First-principles data

At the rev-vdW-DF2 level, Mg_3/Si(100)-p(2×2), clean, asymmetric dimers (lowest form found, unreacted with the surface) (remark: the same calculation in r2SCAN+rVV10 missed its lab check; a cluster fell apart in this method; the heaped form may be barely stable, or a saddle) shows an energy per atom relative to the bulk metal of -0.24 eV and a binding energy per atom against free atoms (positive if bound) of 1.61 eV.
At the r2SCAN on HSE06 geometries level, Mn_{Ti} in anatase TiO₂ (I4₁/amd, no. 141) (charge +1, spin 2, about Cs symmetry, nucleus: O with 3 Ti at 1.92 to 2.00 Å, 4.27 Å from the atom with the most spin, mean of 2 alike) (remark: a lower, rearranged state exists; a state with opposed spins is lower; the ground state is unsure; in a test radical the isotropic part was over 25% off the all-electron value) shows an isotropic ¹⁷O hyperfine coupling a of -2.57 MHz and an axial ¹⁷O hyperfine coupling b (A∥ = a + 2b) of -2.01 MHz.
According to r2SCAN+rVV10, wurtzite-structure GaN containing 8.33 at.% magnesium and 8.33 at.% hafnium relative to total cations ((0001) film at -2% biaxial strain, one quasi-random Ga40Mg4Hf4N48 cell, uniform polarization reversal through the layered hexagonal structure) has a volume per cation site (at the transition state) of 22.49 Å³, a c/a ratio (at the transition state) of 1.640 and a calculated band gap (at the transition state) of 2.19 eV.
At the HSE06 on r2SCAN+rVV10 geometries level, scandium-doped HfO₂ in the polar Pca2_1 phase, Sc on 12.5% of cation sites with compensating V_O on 3.12% of O sites ((111) film at 0% biaxial strain, one quasi-random Hf28Sc4O62 cell, uniform polarization reversal with the polar and spacer layers swapping roles) (remark: not checked against measurements; the band's highest image may be no saddle) shows a switching barrier of 56.0 meV per formula unit.